DFT results

## zinc blende GaAs, arsenic–gallium divacancy (Vac_As–Vac_Ga), charge +1, spin 1/2, about Cs symmetry
HSE06 results
remark: sensitive to the k-mesh
total spin population on the As atoms: 0.87 electrons
total spin population on the Ga atoms: 0.13 electrons